Simulation summary

HSE06 gives CuCm2O4 (space group I4/mmm) a calculated lowest direct bandgap of 2.16 eV.
r²SCAN gives Mo1 Nb4 Ta2 (space group P-1) an incompressibility of 193 GPa.
HSE06 gives Br5 Cs2 I1 V1 (space group I4mm) a calculated band-gap energy of 1.1 eV.
r²SCAN gives Ag1 Cd3 Pd2 (space group P4/mmm) a mean imaginary dielectric constant ε₂ due to interband transitions at wavelengths of 800 to 2500 nm of 19.
r²SCAN predicts that Li5 Pa1 S5 (space group C2/m) has a non-SOC r2SCAN band gap of 2.10 eV.
r2SCAN+rVV10 predicts that K2 Mg1 Sb2 Sr1 (space group Pmc21) has an energy above the convex hull of 2 meV per atom, a cohesive energy of 2.73 eV per atom, a ρ_calc of 3.60 g/cc and a formation enthalpy with spin-orbit coupling of -0.863 eV per atom.
r²SCAN predicts that half-Heusler VRuSb has a bandgap pressure coefficient αP of -3.4 meV/GPa, a calculated volumetric deformation potential of the energy gap of 0.59 eV, a calculated aV (lowest direct gap) of -0.98 eV and a bulk modulus of 176 GPa.
r2SCAN+rVV10 predicts that Ba1 P1 Ta1 (space group P4/nmm) has an Im ε_inter at ħω = 0.5 eV of 37, an Im ε_inter at ħω = 0.75 eV of 26, an Im ε_inter at ħω = 1 eV of 12, an Im ε_inter at ħω = 1.25 eV of 9.2, an Im ε_inter at ħω = 1.5 eV of 8.4 and an Im ε_inter at ħω = 2 eV of 7.4.
r2SCAN+U gives Ag2 Cr1 F5 (space group Immm) a b-axis electron effective mass of 0.57 m₀, an electron effective mass along a of 0.61 m₀ and an electron effective mass along c of 0.75 m₀.
r2SCAN+rVV10 predicts that C18H17BrO2S (space group P-1) has a calculated band-gap energy of 3.8 eV.
r²SCAN gives Pd1 Rh2 Zn4 (space group I4/mmm) a mean atoms-in-molecules (AIM) charge on Rh of -0.60 e, a mean atoms-in-molecules (AIM) charge on Pd of -0.51 e and a mean atoms-in-molecules (AIM) charge on Zn of 0.43 e.
r²SCAN gives SrAg2 (space group P6/mmm) a worst-axis ρ0λ of 23.7 ×10⁻¹⁶ Ω m².
r2SCAN+rVV10 predicts that O8 Pu1 Sr1 Te2 (space group C2/m) has a calculated lowest direct bandgap of 1.52 eV and a calculated band-gap energy (incl. SOC) of 1.30 eV.
r²SCAN predicts that Cr1 Cu1 S3 Tl1 (space group P21/m) has a N(EF) with SOC of 0.35 per eV per atom.
r²SCAN gives Co1 Zn15 (space group P-6m2) a nearest-neighbour bond length d(Co–Zn) of 2.59 Å and a Zn–Zn nearest-neighbor distance of 2.62 Å.
HSE06 predicts that Au2Ge (space group C2/m) has a calculated band-gap energy of 0.0 eV.
r²SCAN gives Nb3 S1 Se3 (space group P63/m) a niobium electric field gradient (Vzz) of -3.30 ×10²¹ V/m², an asymmetry parameter of the electric field gradient at Nb of 0.06, an absolute value of eQV_zz/h at the niobium nucleus of 25.6 MHz, a max. NQR freq. (Nb) of 4.26 MHz, a selenium electric field gradient (Vzz) of 3.77 ×10²¹ V/m² and an asymmetry parameter of the electric field gradient at Se of 0.65.
r²SCAN gives TiP2O7 (space group C2/c) an electron effective mass at 6° from c* of 3.6 m₀, a b-axis electron effective mass of 4.6 m₀ and an electron mass 6° off the a-axis of 6.2 m₀.
HSE06 gives Hf2 N6 Nb1 Sc3 (space group C2/m) a calculated band-gap energy of 0.0 eV.
r²SCAN gives Pd3 Se2 (space group Cmcm) a volume per atom of 17 Å³ per atom.
r2SCAN+SOC predicts that Ga2 P2 Rb2 S9 (space group Pmn21) has a VB spin splitting of 6 meV and a conduction-band spin splitting of 1 meV.
r2SCAN+SOC gives Au1 Ca2 Sb1 (space group Fm-3m) a VB spin splitting of 0.00 meV, a valence-band spin-splitting coefficient α of 0.00 eV Å, a conduction-band spin splitting of 0.00 meV and a spin-splitting coefficient αCB of 0.00 eV Å.
r2SCAN+rVV10 predicts that BiSbTe3 (space group P21/m) has a calculated band-gap energy of 0.6 eV.
r²SCAN gives Ag2 Au8 Pd1 (space group C2/m) a 4d-projected electron count per Pd site in the occupied bands of 9.5, a centroid of the occupied Pd 4d PDOS (EF = 0) of -2.21 eV, a 4d-projected electron count per Ag site in the occupied bands of 9.9, a centroid of the occupied Ag 4d PDOS (EF = 0) of -4.61 eV, a 5d-projected electron count per Au site in the occupied bands of 9.8 and a centroid of the occupied Au 5d PDOS (EF = 0) of -4.27 eV.
r²SCAN predicts that Au4 Ba9 Pt2 (space group P-3c1) has a density of states at the Fermi level of 0.60 per eV per atom.
r²SCAN predicts that Ni9 Sn1 Zr2 (space group P4/mmm) has a free-carrier plasma frequency of 1.92 eV, an rms electron group velocity at EF of 3.33 ×10⁵ m/s, a product of resistivity and mean free path of 47.3 ×10⁻¹⁶ Ω m², an ωp,min of 0.87 eV, a highest plasma frequency ωp in any direction of 2.27 eV and a ρλ product along the best axis of 34.1 ×10⁻¹⁶ Ω m².
r²SCAN predicts that Ir1 Rh3 Sc4 (space group I4/mmm) has a volume per atom of 17 Å³ per atom.
r²SCAN predicts that Ca8 Cu3 In4 N5 (space group Immm) has an E_form of -0.7 eV per atom.
r²SCAN predicts that Al1 Cr2 V2 (space group R-3m) has a bare intraband plasma frequency ħω_p of 2.47 eV, a minimum unscreened ħω_p over polarizations of 2.06 eV, a first (lowest) plasmon energy of 16.69 eV, an opaque-surface solar absorptance α_sol of 46 %, a visible transmittance T_vis at a film thickness of 10 nm of 14 % and a hyperbolic bandwidth of 0.00 eV.
r²SCAN gives calcium stannate (space group P21/c) a valence-band hole effective mass at an angle of 18° to the reciprocal axis a* of 2.8 m₀, a hole effective mass along the b axis of 6.4 m₀ and a m* of holes at 18° from the c-axis of 11 m₀.
r²SCAN gives Hf2 Ni1 S4 (space group Fd-3m) a nearest-neighbour bond length d(Ni–S) of 2.21 Å and a nearest-neighbour bond length d(Hf–S) of 2.55 Å.
HSE06 predicts that Co1 K2 Pt2 S4 (space group C2/m) has a calculated lowest direct bandgap of 2.13 eV and a calculated band-gap energy (incl. SOC) of 1.90 eV.